DFT results

a shorted capacitor of polar (Pca21) Hf0.5Zr0.5O2 (001) between O-ended RuO2(100) electrodes (10 cation planes thick, ordered alloy, rutile RuO2 strained to fit the film, abrupt single-domain model, polarization counted from cubic fluorite, at the interface that the polarization points toward) was studied in r2SCAN+rVV10 (remark: not checked against measurements; the film reconstructed here), where its areal density of contacts from the film's O to the electrode's Ru equals 7.6 per nm², its shortest length of contacts from the film's O to the electrode's Ru equals 1.85 Å, its mean length of contacts from the film's O to the electrode's Ru equals 2.01 Å, its areal density of contacts from the film's Hf to the electrode's O equals 5.0 per nm², its shortest length of contacts from the film's Hf to the electrode's O equals 2.02 Å and its mean length of contacts from the film's Hf to the electrode's O equals 2.09 Å.